First-principles data

PET-OMAD-S (machine-learned potential) predicts that monoclinic Mg2Sr2SiGe (P2_1/m, no. 11) has a ΔE relative to the P4mm configuration of -0.377 meV atom⁻¹.